According to DFT (r2SCAN), C on O's site next to Sn on Hf's site in monoclinic HfO2 (space group P21/c) (on the O site with 4 Hf neighbours at a mean 2.20 Å, net spin 1 μB at charge -1 and 0 μB at charge -2) (remark: one charge is never the lowest (negative U); such energies were too low in their lab check) has a vertical emission energy for radiative capture of an electron by the defect in charge state -1 of 1.34 eV and an E_opt (vertical), electron photoionization to the conduction band from charge -2 of 3.18 eV. According to optB88-vdW//rev-vdW-DF2, Ni(tmeda)(C2H4)Cl adsorbed on Al-terminated Ni2Al3(10-11) (tmeda: tetramethylethylenediamine) (remark: the same calculation in rev-vdW-DF2 missed its lab check; some starts fell apart, so it may be short-lived) has a formation energy E_f with respect to solid nickel and gaseous CH4, NH3, HCl and H2 of 4.13 eV. At the r2SCAN ΔSCF level, the Si–Mg complex (Si_{N}–Mg_{Si}) in beta-silicon nitride (charge -1, on the N site with 3 Si at 1.73 Å, atom: Si with 2 N at 2.11 to 2.71 Å, 2 Si at 2.18 to 2.19 Å and 1 Mg at 2.50 Å, part of the defect) (remark: such values missed their lab check; the frozen core may make Si's shifts 10 to 20% too large) shows a Si 2p core-level shift relative to the perfect crystal of -4.34 eV, an initial-state contribution to the Si 2p core-level shift relative to the perfect crystal of -3.76 eV and a screening contribution to the Si 2p binding-energy shift with respect to the pristine crystal of -0.58 eV. At the r2SCAN+rVV10//rev-vdW-DF2 level, the reaction Rh(cod)(Cp)* → Rh(cyclo[CCHCHCHCH])(cod)* + H* on Rh(211) precovered with 7.9 NH per nm² (1.78 nm² cell, cod: 1,5-cyclooctadiene) (remark: the same calculation in rev-vdW-DF2 missed its lab check on clean surfaces' barriers; the slab's lower magnetic state isn't used; it binds differently on the clean surface) shows a transition-state energy relative to that on the clean surface, both referenced to the gas phase of 3.03 eV. According to rev-vdW-DF2, the decomposition of adsorbed MoO(HCl)(NH2)Cl3 to adsorbed MoO(NH2)Cl3 and HCl over the Mo/N-terminated (001) surface of β-Mo2N (remark: this method puts whole depositions too far uphill) has a ΔE of reaction with adsorbates at infinite separation of -2.07 eV. At the HSE06 on r2SCAN geometries level, a Ga atom (bonded to 4 O; 3.12 Å from the defect) at an O vacancy with one H 2.9 Å away (charge -1; as H on metal; the missing O was bonded to 3 Ga; the metals nearest to the vacant site are Ga at 1.5 Å, Ga at 1.6 Å, Ga at 2.1 Å, Ga at 3.1 Å and Ga at 3.5 Å) in gallium zinc oxide (amorphous, 5 Ga per 1 Zn) (remark: such values missed their lab check; a learned potential made the glass; metals trap two of the electrons) shows a ⁷¹Ga NMR quadrupolar coupling parameter C_Q of -24.9 MHz. According to DFT (r2SCAN), gold at the coincidence interface joining the (111) face of copper to the tantalum-terminated (0001) face of trigonal Ta2N (1 solute per 0.72 nm², 13:9 surface unit cell match, twist angle 13.9°, Ta2N strain -1.2% and -1.2%) (remark: this method missed its lab check; an idealized interface, with no sites tried inside the Ta2N; the conductor would break within itself first) has a change in ideal work of separation per segregant atom, Rice-Wang thermodynamic model, segregant on the Ta2N fracture surface (negative if embrittling) of -0.68 eV and a ΔW_sep (solute on the Ta2N fracture surface) of -0.15 J m⁻². According to LAK on r2SCAN geometries, an O atom (bonded to 3 In; to 4 In without the defect; 1.62 Å from the defect) at an O vacancy (charge +2; the missing O was bonded to 3 In; nearest metals In at 2.1 Å, In at 2.2 Å, In at 2.4 Å, In at 2.8 Å and In at 3.3 Å) in amorphous In2O3 (remark: such values missed their lab check; a learned potential made the glass) has a nuclear quadrupole coupling constant C_Q of ¹⁷O of 4.18 MHz. At the DFT (PBEsol) level, the solute Pd on the (110) surface of Mo (space group Im-3m) (unreconstructed, with the step along [1-11], on the vicinal (5 4 -1) surface with terraces 11.5 Å wide, one Pd per 8.1 Å of step, with Pd as an adatom on the terrace) (remark: converged only to about 0.04 eV) shows a work-function shift Δφ with respect to the clean surface of -0.21 eV. According to LAK on r2SCAN geometries, a Zn atom (bonded to 5 O; to 4 O without the defect; 2.58 Å from the defect) at interstitial H (charge +1; as a hydroxyl; nearest metals Zn at 2.4 Å, Zn at 2.5 Å, Zn at 2.5 Å, Zn at 2.6 Å and Zn at 2.6 Å) in indium zinc oxide (amorphous, 1 In per 5 Zn) (remark: such values missed their lab check; a learned potential made the glass; includes a lasting rearrangement of the glass) has a ⁶⁷Zn quadrupole coupling constant (C_Q) of -14.0 MHz. According to ωB97M-V/SMD//B3LYP-D4, the aqueous-phase reaction of H2O with SiH(SiH3)2-SiH3 (Si cluster model) that breaks the Si-Si bond (in water alone, 1 additional explicit solvent water, direct route with no adduct) (remark: this method missed its lab check; a structure keeps a stray imaginary mode) has a free energy of the activated complex relative to the isolated reactants, Si-O bond forming as the Si-Si bond breaks with H transfer, 25 °C of 163.0 kJ mol⁻¹. According to r2SCAN+rVV10, the reaction Ta(NtBu)(NEt2)3 → Ta(NtBu)(NEt2)2* + NEt2* (dissociative adsorption) on bare α-Al2O3(0001) (A_cell = 1.37 nm²) (remark: charges from the smooth valence density) has a Bader charge on the reacting O atom in the transition state of -1.57 e, a Bader charge on the reacting Al atom in the transition state of 2.46 e, a Bader charge on the reacting Ta atom in the transition state of 2.47 e and a Bader charge on the reacting N atom in the transition state of -1.44 e. At the one-shot HSE06 on r2SCAN+rVV10 orbitals and geometries level, a free-standing 6-cation-layer (01-11) slab of hexagonal P-3m1 La2O3 (3 NH3 adsorbed per side per 55 Å², (2×1) surface unit cell, indices of the 3.9 × 3.9 × 6.1 Å bulk cell) (remark: not checked against measurements; some molecules are loosely bound and turn easily; sensitive to the arrangement of H; the k-mesh can miss a band edge) shows an E_ea relative to the bulk conduction-band edge (mean of both sides) of -0.33 eV. At the ωB97X-D3(BJ) level, the insertion SiH3N(CH3)2(g) + GeH2(g) → CH3N(CH3)SiH2GeH3(g) shows an entropy change of the reaction at 298 K and 1 bar of -154.6 J/(mol K) and a change in zero-point energy on reaction of 12.3 kJ mol⁻¹. According to HSE06 on r2SCAN geometries, a Zn atom (bonded to 4 O; 3.38 Å from the defect) at an O vacancy with one H 2.1 Å away (charge -1; as H on metal; the missing O was bonded to 1 Ga and 2 Zn; the metals nearest to the vacant site are Ga at 1.5 Å, Zn at 1.6 Å, Zn at 1.9 Å, Ga at 3.3 Å and Zn at 3.4 Å) in amorphous multicomponent oxide with In, Ga and Zn cations in a mole ratio of 1:1:4 (remark: such values missed their lab check; a learned potential made the glass; it may ionize in a larger cell; metals trap two of the electrons, and in HSE06 such forms are almost never as stable as charge +1) has a ⁶⁷Zn quadrupole coupling constant (C_Q) of -20.5 MHz. At the r2SCAN+rVV10 level, a bilayer of SnSSe (Se-Sn-S from the bottom) on SnSSe (S-Sn-Se from the bottom) with its upper layer shifted 1/6 of the cell's long diagonal from AbC CbA stacking (sites lettered from the bottom, anions in capitals, AbC AcB is at 1/3) (remark: not checked against measurements) shows a ΔE vs. AbC AcB stacking of 50.22 meV per unit cell, a vdW gap d_vdW (atomic plane to atomic plane) of 3.607 angstrom and a potential step (top vacuum minus bottom vacuum) of 1.1 mV.